First-principles data

Within DFT (r2SCAN), F on O's site next to a vacancy of O in α-quartz SiO2 (P3221) (charge -1) is found to have a q<sub>Bader</sub>(O) for one atom 4.0 Å from the defect center of -1.62 e, a q<sub>Bader</sub>(O) for one atom 4.3 Å from the defect center of -1.62 e, a mean Bader charge on 2 O atoms at 4.4 Å from the defect centre of -1.62 e and a q<sub>Bader</sub>(O) for one atom 5.2 Å from the defect center of -1.62 e.

An O atom (bonded to Ru, and to Hf of the surface) of intact adsorbed RuO4 on monoclinic HfO<sub>2</sub> (-111) surface after fluorination (18.3 × 10¹⁴ F atoms/cm²) (adsorption density 0.76 nm⁻²) was studied in r2SCAN on r2SCAN+rVV10 geometries (remark: the surface is metastable, as it has a lower form; a bond of the surface opens; less sure, as electrons probably drifted into a level that the hole pulls down), where its Bader charge on core-ionised O, counting the hole's positive charge equals -0.50 e and its Bader electron gain ΔN of the adsorbate in response to core ionization (overestimates the transferred charge) equals 0.17.

A surface O atom (bonded to 3 Zr, and to Mo of the adsorbate; 0.8 Å below the adsorbate-free surface's top heavy atom) beside intact adsorbed MoO2Cl2 on hydroxyl-covered monoclinic ZrO<sub>2</sub>(-111) with a bridging OH density of 4.5 × 10¹⁴ cm⁻² (adsorption density 0.75 nm⁻²) was studied in r2SCAN on r2SCAN+rVV10 geometries (remark: a bond of the surface opens), where its ground-state partial charge on O from Bader analysis equals -1.26 e and its Bader charge on core-ionised O, counting the hole's positive charge equals -0.81 e.

A surface O atom (bonded to Ga, and to Si of the adsorbate; 0.4 Å above the adsorbate-free surface's top heavy atom) beside reacted trisilylamine (split into H8NSi3 (on O and Zn) and H (on Ga)) on bare, unpassivated amorphous InGaZnO<sub>4</sub> (adsorption density 0.86 nm⁻²) was studied in r2SCAN on r2SCAN+rVV10 geometries (remark: one small patch, and a learned potential made the glass; other products may be lower), where its ground-state partial charge on O from Bader analysis equals -1.50 e and its Bader charge on core-ionised O, counting the hole's positive charge equals -0.85 e.

Within DFT (r2SCAN), Cu on Zn's site next to F on O's site in wurtzite ZnO (P63mc) (charge 0) is found to have a mean Bader charge on 2 O atoms at 3.8 Å from the defect centre of -1.27 e, a q<sub>Bader</sub>(Zn) for one atom 3.9 Å from the defect center of 1.26 e, a q<sub>Bader</sub>(Zn) for one atom 4.0 Å from the defect center of 1.26 e and a mean Bader charge on 2 O atoms at 4.2 Å from the defect centre of -1.27 e.

Within DFT (r2SCAN), a vacancy–H defect pair (V<sub>Zr</sub>–H<sub>i</sub>) in HfZrO<sub>4</sub> (Pc) (polar o-phase, (001) planes stacked Hf/Zr/Hf/Zr, q = -3) is found to have a q<sub>Bader</sub>(O) for one atom 1.5 Å from the defect center of -1.38 e, a q<sub>Bader</sub>(O) for one atom 2.2 Å from the defect center of -1.25 e, a mean Bader charge on 2 O atoms at 2.5 Å from the defect centre of -1.27 e, a q<sub>Bader</sub>(O) for one atom 2.6 Å from the defect center of -1.25 e, a q<sub>Bader</sub>(O) for one atom 2.7 Å from the defect center of -1.29 e and a q<sub>Bader</sub>(O) for one atom 2.9 Å from the defect center of -1.28 e.

C on Al's site next to a vacancy of O in α-Al2O3 (R-3c) (charge +1, atom: O with 1 C at 1.34 Å and 2 Al at 1.96 to 2.24 Å, 1.3 Å from the defect) was studied in DFT (r2SCAN), where its ground-state q<sub>Bader</sub>(O) equals -1.42 e and its defect-induced change in the Bader charge on oxygen equals 0.25 e.